Computed values

When an ordered alloy with Mn on 1 of 8 In sites in InP [F-43m] (neutral In7MnP8 cell of symmetry F-43m) is calculated with r²SCAN (remark: good to about 1 Å³), the ΔV per Mn atom vs. the undoped host is -10.2 Å³.